Simulation summary

the gas-phase dissociative electron attachment e⁻ + SnF4(C2H4) → SnF3(C2H4)⁻ (as loosely held pieces) + F | r2SCAN-D4//ωB97X-D3(BJ) (remark: not checked against measurements) | thermodynamic threshold (T = 0 K): 0.70 eV
GaN(101̄0), bare before modification, with each of 3.0 N per nm² replaced by 3 Cl, 0.99 nm² slab cell | r2SCAN+rVV10 (remark: a rebuilt layer, which a real surface needn't reach; from a provisional projection) | ICOHP(Cl-Ga), mean for added Cl bonded to 2 Ga: -4.63 eV | mean Cl-Ga bond order (ICOBI) for added Cl bonded to 2 Ga: 0.57
bare Au(111), ordered monolayer of the carboxylic acid C13H26O2 (R-COOH → RCOO* + ½ H2, R = dodecyl), 3.92 molecules per nm², 2 per cell | r2SCAN+rVV10 on rev-vdW-DF2 geometries (remark: not checked against measurements; without the herringbone reconstruction) | ΔE_rxn per molecule (vs uncoated surface + gas, negative if favourable): -0.77 eV | work function of the bare surface: 5.30 eV
baddeleyite-type HfO₂, Si–Al complex (SiHf–AlHf), charge -1, C1 symmetry, local vibrational mode: the 3rd highest of 3 | r²SCAN (remark: its lab check passed, but had no case like this; may lie within the host's longitudinal optical band) | harmonic wavenumber ν̃: 856 cm-1 | harmonic frequency with the defect's ²⁸Si replaced by ³⁰Si: 848 cm-1
the aqueous cleavage of the Si-N bond of SiH(OH)2-NHSiH3 (a cluster model of silicon nitride) by H3PO4, 3 further explicit waters, etchant at 1 mol/L, associative path | r2SCAN-D4/SMD//B3LYP-D4 (remark: this method missed its lab check) | ΔG(separated reactants → reactant complex) at 25 °C: 19.9 kJ/mol | relative Gibbs energy of TS1 (Si-O bond forming and H transfer, 25 °C, separated reactants taken as zero): 30.4 kJ/mol | G_rel of the intermediate (adduct, 25 °C, separated reactants as reference): -3.2 kJ/mol | ΔG‡(TS2) with respect to the separated reactants for Si–N bond scission at 25 °C: 5.0 kJ/mol | ΔG of the product complex vs. separated reactants (25 °C): -46.9 kJ/mol
non-crystalline SiO₂ with 4.1 surface OH groups per square nanometer, tetrakis(tert-butoxo)hafnium adsorbed on a full inhibitor layer of (dimethylamino)trimethylsilane (bound by SiMe3(NMe2) + H* → SiC3H9* + C2H7N; 2.8 per nm²), in-plane cell area 1.45 nm² | r2SCAN+rVV10 (remark: not checked against measurements; one patch of a glass that a learned potential made; the slab has a lower form) | non-dissociative adsorption energy (negative if bound): -0.82 eV
the aqueous cleavage of the P-O bond of PO(OH)2-OPO(OH)2 (a cluster model of phosphosilicate glass) by water, 3 further explicit waters, in pure water, direct path with no adduct | ωB97M-V/C-PCM//B3LYP-D4 (remark: this method missed its lab check) | Gibbs free energy barrier at 25 °C (largest rise from the reactants or any preceding minimum): 108.9 kJ/mol | log10 of the pseudo-first-order Eyring rate constant per bond in s⁻¹ at 25 °C in pure water: -6.3
surface reaction Mo((CH₃)₃CN)(NH)(ads) → Mo(NH)(ads) + (CH₃)₃CN(ads) on Mo/N-terminated β-Mo₂N(001) | harmonic transition-state theory on r2SCAN+rVV10//rev-vdW-DF2 (remark: the same calculation in rev-vdW-DF2 missed its lab check on barriers; the program warned about an electronic state; only an estimate, as no saddle converged) | log10 of the forward rate constant in s⁻¹ at 200 °C: -3.7 | log10 of the forward rate constant in s⁻¹ at 300 °C: -0.8 | log10 of the forward rate constant in s⁻¹ at 400 °C: 1.2 | log10 of the reverse reaction rate per site in s⁻¹ at unit coverages and 300 °C: 10.5